- MgMo2Ni2Rh [I4mm]: r²SCAN density ρ 8.859 g cm⁻³, average nearest-neighbor distance ⟨dNN⟩ 2.627 angstrom, unit cell dimension a 3.832 angstrom, c lattice constant 22.29 angstrom, mean Rh–neighbor distance (12 nearest neighbors) 2.698 angstrom, mean Ni–neighbor distance (12 nearest neighbors) 2.675 angstrom
- CGe4Sn5 [I-4]: r²SCAN density ρ 5.799 g cm⁻³, average nearest-neighbor distance ⟨dNN⟩ 2.433 angstrom, unit cell dimension a 9.312 angstrom, c lattice constant 5.918 angstrom, ⟨dNN⟩ for Sn 2.316 angstrom
- FePbSn [Ima2]: r²SCAN density ρ 9.841 g cm⁻³, average nearest-neighbor distance ⟨dNN⟩ 2.833 angstrom, unit cell dimension a 5.423 angstrom, b-axis lattice constant 6.903 angstrom, c lattice constant 6.883 angstrom, mean Sn–neighbor distance (15 nearest neighbors) 3.325 angstrom
- Ba3RuPd4Au4 [P2]: r²SCAN density ρ 11.16 g cm⁻³, average nearest-neighbor distance ⟨dNN⟩ 2.887 angstrom, unit cell dimension a 9.714 angstrom, b-axis lattice constant 5.687 angstrom, c lattice constant 9.876 angstrom, conventional unit cell angle β 109.7 degrees
- Ge3Ni5Pd [Amm2]: r²SCAN density ρ 9.220 g cm⁻³, average nearest-neighbor distance ⟨dNN⟩ 2.364 angstrom, unit cell dimension a 2.994 angstrom, b-axis lattice constant 11.29 angstrom, c lattice constant 6.585 angstrom, mean Pd–neighbor distance (4 nearest neighbors) 2.451 angstrom
- Ir4Ni3PtRh6 [P1]: r²SCAN density ρ 15.60 g cm⁻³, average nearest-neighbor distance ⟨dNN⟩ 2.615 angstrom, unit cell dimension a 4.616 angstrom, b-axis lattice constant 7.040 angstrom, c lattice constant 7.047 angstrom, mean Pt–neighbor distance (12 nearest neighbors) 2.692 angstrom
- AgTaN2 [I-42d]: GGA-PBEsol density ρ 9.107 g cm⁻³, average nearest-neighbor distance ⟨dNN⟩ 2.035 angstrom, unit cell dimension a 4.978 angstrom, c lattice constant 9.325 angstrom, mean Ag–neighbor distance (4 nearest neighbors) 2.307 angstrom
- Al2AsB4P3Sb2 [Cm]: HSE density ρ 4.138 g cm⁻³, average nearest-neighbor distance ⟨dNN⟩ 2.122 angstrom, unit cell dimension a 19.07 angstrom, b-axis lattice constant 3.616 angstrom, c lattice constant 6.266 angstrom, conventional unit cell angle β 109.2 degrees
- AuB2Pt [F222]: r²SCAN (remark: doubtful: two programs disagree under PBEsol) density ρ 12.18 g cm⁻³
- HfSe10Zr [Amm2]: r2SCAN+D3(BJ) density ρ 5.616 g cm⁻³, average nearest-neighbor distance ⟨dNN⟩ 2.540 angstrom, unit cell dimension a 12.34 angstrom, b-axis lattice constant 3.692 angstrom, c lattice constant 13.76 angstrom, mean Zr–neighbor distance (8 nearest neighbors) 2.739 angstrom
- AsNb2PRh2 [P21/m]: r²SCAN density ρ 9.287 g cm⁻³, average nearest-neighbor distance ⟨dNN⟩ 2.442 angstrom, unit cell dimension a 6.411 angstrom, b-axis lattice constant 3.798 angstrom, c lattice constant 7.306 angstrom, conventional unit cell angle β 90.11 degrees
- MoNiTi6 [I4/mmm]: r²SCAN density ρ 5.783 g cm⁻³, average nearest-neighbor distance ⟨dNN⟩ 2.689 angstrom, mean Ni–neighbor distance (8 nearest neighbors) 2.647 angstrom